Computed values

Calculations on tetragonal Al2Ir2Fe2CrTi (space group P-4m2) with SevenNet-l3i5 (machine-learned potential) (remark: not the ground state) yield a B0 of 218 GPa.

Calculations on tetragonal Sn3CGe2 (space group P-4m2) with MACE-MPA-0 (machine-learned potential) yield a B0 of 71 GPa.

Calculations on rhombohedral Zn3Hg2S2Te3 (space group R3m) with Stillinger-Weber (force field) yield a B0 of 66 GPa.

With PBEsol, we obtain for orthorhombic YTiNi intermetallic (space group Pnma) (in the unit cell of ScTiNi) a B0 of 147 GPa.

Calculations on orthorhombic Mo3PtNi2 intermetallic (space group Cmmm) with SevenNet-0 (machine-learned potential) (remark: doubtful: it relaxed to a cell whose proportions differ from the given one's by over 8%) yield a B0 of 235 GPa.

Calculations on BeCdHgS3 (space group P3m1) with r2SCAN yield a B0 of 65 GPa.

Calculations on tetragonal copper zinc vanadium sulfide Cu2ZnVS4 (space group I-4) with PET-OMat-S (machine-learned potential) yield a B0 of 77 GPa.

Calculations on hexagonal barium gallium silicide Ba5Ga5Si (space group P-6m2) with PET-OMAD-S (machine-learned potential) yield a B0 of 31 GPa.

With PBEsol, we obtain for cubic sodium lithium gallium fluoride Na2LiGaF6 (space group Fm-3m) a B0 of 58 GPa.

With PBEsol, we obtain for tetragonal TaV7 intermetallic (space group I4/mmm) a B0 of 196 GPa.

Calculations on Tl2PdF3Br (space group Amm2) with PBEsol yield a B0 of 23 GPa.

With PBEsol, we obtain for cubic LiMgCoPb intermetallic (space group F-43m) a B0 of 76 GPa.